Simulation summary

[r²SCAN] osmium monosilicide (Pm3̄m, cubic), free-standing (100) nanofilm (thickness 3.09 nm), 21 atomic layers, both faces Si-terminated, 300 K, current along [010] (remark: not checked against measurements; magnetic here, unlike the bulk, perhaps spuriously; functionals differ widely on its moments; another spin state competes): ballistic conductance divided by width (Gb/W) = 17.4 G₀/nm, area-specific ballistic conductance G_bal/A = 0.436 ×10¹⁵ S/m², ballistic conductance per unit area normalised by its bulk value = 1.01, σ/σ_bulk in the constant relaxation time approximation with τ = τ_bulk = 0.654, relative contribution of the higher-conductance spin channel to the ballistic conductance = 50 %
[PBEsol on rescaled r²SCAN geometries] Al₃Pd₂ (P3̄m1, trigonal), free-standing (112̄0) nanofilm (thickness 0.84 nm), 4 atomic layers, 300 K, current along [0001] (remark: not checked against measurements): width-normalized ballistic conductance at ΔEF = -0.2 eV = 6.85 G₀/nm, width-normalized ballistic conductance at ΔEF = -0.1 eV = 6.75 G₀/nm, width-normalized ballistic conductance at ΔEF = +0.1 eV = 6.48 G₀/nm, width-normalized ballistic conductance at ΔEF = +0.2 eV = 6.18 G₀/nm
[RPBE on rescaled r²SCAN geometries] tungsten carbide (P6̄m2, hexagonal), free-standing (0001) nanofilm (thickness 0.71 nm), 5 atomic layers, both faces W-terminated, with 6.8 N atoms/nm² adsorbed in an ordered layer on the top face, 300 K, current along [1-100] (remark: not checked against measurements): ballistic conductance divided by width (Gb/W) = 5.98 G₀/nm, area-specific ballistic conductance G_bal/A = 0.648 ×10¹⁵ S/m², ballistic conductance per unit area normalised by its bulk value = 2.36, σ/σ_bulk in the constant relaxation time approximation with τ = τ_bulk = 2.08, G_bal/G_bal,clean along the same crystal direction = 1.16
[PBEsol + non-self-consistent spin-orbit coupling on rescaled r²SCAN geometries] HfAl₃ (I4/mmm, tetragonal), free-standing (101) nanofilm (thickness 0.45 nm), D022 structure, 5 atomic layers, both faces Al-terminated and cut 0.90 Å above the next Al layer, 300 K, current along [010] (remark: not checked against measurements): width-normalized ballistic conductance at ΔEF = -0.2 eV = 3.19 G₀/nm, width-normalized ballistic conductance at ΔEF = -0.1 eV = 3.46 G₀/nm, width-normalized ballistic conductance at ΔEF = +0.1 eV = 5.40 G₀/nm, width-normalized ballistic conductance at ΔEF = +0.2 eV = 5.29 G₀/nm
[r²SCAN] purple plague (Fm3̄m, cubic), free-standing (100) nanofilm (thickness 0.5 nm), 3 atomic layers, both faces Al-terminated, 300 K, current along [011] (remark: not checked against measurements): ballistic conductance divided by width (Gb/W) = 7.32 G₀/nm, area-specific ballistic conductance G_bal/A = 1.13 ×10¹⁵ S/m², ballistic conductance per unit area normalised by its bulk value = 1.59, σ/σ_bulk in the constant relaxation time approximation with τ = τ_bulk = 1.31
[PBEsol on rescaled r²SCAN geometries] tantalum nitride (P6̄m2, hexagonal), free-standing (101̄0) nanofilm (thickness 3.05 nm), 24 atomic layers, unlike faces with the top one Ta-terminated, 300 K, current along [0001] (remark: not checked against measurements): ballistic conductance divided by width (Gb/W) = 7.42 G₀/nm, area-specific ballistic conductance G_bal/A = 0.189 ×10¹⁵ S/m², ballistic conductance per unit area normalised by its bulk value = 5.92, σ/σ_bulk in the constant relaxation time approximation with τ = τ_bulk = 5.70
[RPBE on rescaled r²SCAN geometries] HfN (Fm-3m), free-standing 0.9 nm thick (100) film, 4 atomic layers, 300 K, current along [001] (remark: not checked against measurements): ballistic conductance divided by width (Gb/W) = 11.5 G₀/nm, area-specific ballistic conductance G_bal/A = 0.981 ×10¹⁵ S/m², ballistic conductance per unit area normalised by its bulk value = 0.942, σ/σ_bulk in the constant relaxation time approximation with τ = τ_bulk = 0.740
[RPBE on rescaled r²SCAN geometries] Al₃Cu₂ (P3̄m1, trigonal), free-standing (0001) nanofilm (thickness 1 nm), 10 atomic layers, both faces Al-terminated and cut 0.95 Å above the next Cu layer, 300 K, current along [1-100] (remark: not checked against measurements): width-normalized ballistic conductance at ΔEF = -0.2 eV = 9.19 G₀/nm, width-normalized ballistic conductance at ΔEF = -0.1 eV = 9.35 G₀/nm, width-normalized ballistic conductance at ΔEF = +0.1 eV = 9.54 G₀/nm, width-normalized ballistic conductance at ΔEF = +0.2 eV = 8.25 G₀/nm